First-principles data

Al(CH₃)I₂* fragmentation step giving AlI₂* + CH₃* on an Mo(321) slab by r2SCAN+rVV10//rev-vdW-DF2 (remark: the same calculation in rev-vdW-DF2 missed its lab check; only an estimate, as no saddle converged; a reactant or product has no intact minimum) → energy of the transition state relative to the gas-phase reactant -3.04 eV
reaction Al(CH3CH(CH2)CH3)3* → Al(CH3CH(CH2)CH3)2* + CH3CH(CH2)CH3* on Al/Ni-terminated NiAl(110) precovered with 1.8 (Cp) per nm², 1.64 nm² cell by rev-vdW-DF2 (remark: this method missed its lab check on clean surfaces' barriers; the saddle has no imaginary mode on a rigid slab; getting through the layer probably has a higher barrier) → energy of the transition state relative to the gas-phase reactant -0.75 eV
Al(CH₃)₂Cl* → Al(CH₃)Cl* + CH₃* on Al-terminated θ-CuAl₂(001) with 21.9 preadsorbed Cu atoms per nm², 1.46 nm² cell by RPBE//rev-vdW-DF2 (remark: the layer has a lower arrangement that the search missed; the barrier may be too high, as the path starts above the reactants' lowest state; the surface itself rearranges; counts from the reactant's rearranged layer; the top may be too high, as its layer is in a higher form than the reactant's; the layer is metastable) → energy of the transition state relative to the gas-phase reactant 0.48 eV, energy of the transition state less that on the clean surface, both relative to the gas 0.61 eV
elementary step SiI₃N(C(CH₃)(NCH₃))(CH₃)* → SiI₃* + Me-amd* on the silicon-terminated (111) surface of CoSi₂, Me-amd: N,N'-dimethylacetamidinate by rev-vdW-DF2 (remark: this method missed its lab check; only an estimate, as no saddle converged) → energy of the transition state relative to the gas-phase reactant -0.18 eV
reaction Ru(EtCp)2* → Ru(EtCp)* + (EtCp)* on Ru(0001) precovered with 10.1 H per nm², 1.59 nm² cell by optB88-vdW//rev-vdW-DF2 (remark: the same calculation in rev-vdW-DF2 missed its lab check on clean surfaces' barriers; the search may have missed a lower arrangement of the layer; any barrier to entering the layer is left out; DFT didn't follow the whole path) → energy of the transition state relative to the gas-phase reactant 0.25 eV
bond cleavage in SiH₄* giving SiH₃* + H* on Si-terminated C54-TiSi₂(111) after preadsorption of 8.8 Br atoms nm⁻², 1.36 nm² cell by optB88-vdW//rev-vdW-DF2 (remark: the same calculation in rev-vdW-DF2 missed its lab check on clean surfaces' barriers; the layer has a lower arrangement that the search missed; the barrier may be too high, as the path starts above the reactants' lowest state; the surface itself rearranges; counts from the reactant's rearranged layer; the top may be too high, as its layer is in a higher form than the reactant's; the search may have missed a lower arrangement of the layer; may include a further rebuilding of the surface; the layer is metastable) → energy of the transition state relative to the gas-phase reactant 1.16 eV
reaction Al(Me-amd)(CH3)2* → Al(Me-amd)(CH3)* + CH3* on Ni(111), Me-amd: N,N'-dimethylacetamidinate by RPBE//rev-vdW-DF2 → energy of the transition state relative to the gas-phase reactant 0.59 eV
elementary step N₂H₄(ad) → NH₂NH(ad) + H(ad) on acac-modified Rh(111) (ligand density 1.3 nm⁻²), 1.57 nm² cell, acac: acetylacetonate by RPBE//rev-vdW-DF2 (remark: any barrier to entering the layer is left out) → energy of the transition state relative to the gas-phase reactant 0.23 eV
SiBr₂I₂* → SiBr₂I* + I* on the Si-terminated tetragonal MoSi₂(112) surface by optB88-vdW//rev-vdW-DF2 (remark: the same calculation in rev-vdW-DF2 missed its lab check) → energy of the transition state relative to the gas-phase reactant -1.45 eV
acac loss from adsorbed SiH₃OC(CH₃)(CHC(CH₃)(O)), giving acac* + SiH₃*, on Co/Si-terminated CoSi(100), acac: acetylacetonate by r2SCAN+rVV10//rev-vdW-DF2 (remark: the same calculation in rev-vdW-DF2 missed its lab check; it probably has a faster way to split; the slab's lower magnetic state isn't used) → energy of the transition state relative to the gas-phase reactant -2.13 eV
Ir(CH₂CHCH₂)(CO)₃* fragmentation step giving Ir(CH₂CHCH₂)(CO)₂* + CO* on an Ir(111) slab by r2SCAN+rVV10//rev-vdW-DF2 (remark: the same calculation in rev-vdW-DF2 missed its lab check; it probably has a faster way to split) → energy of the transition state relative to the gas-phase reactant -4.48 eV
the reaction Si2H6* → 2 SiH3* on Si-terminated Mo3Si(110) by r2SCAN+rVV10//rev-vdW-DF2 (remark: the same calculation in rev-vdW-DF2 missed its lab check; an earlier saddle may be higher) → energy of the transition state relative to the gas-phase reactant -1.74 eV